DFT results

## Ag3 Se8 Sn1 Y3 (R-3m, #166)
r²SCAN+rVV10 results
theoretical band gap with SOC: 0.00 eV